{"compound": "sodium yttrium titanium telluride Na3Y2TiTe6", "space_group": "No. 12", "method": "r2SCAN+rVV10", "sizes of spin moments (with spin-orbit coupling, Ti) [μB]": 0.93}
{"compound": "titanium vanadium gold nitride Ti2VAuN", "space_group": "No. 123", "method": "DFT (r2SCAN)", "sizes of spin moments (with spin-orbit coupling, V) [μB]": 1.38}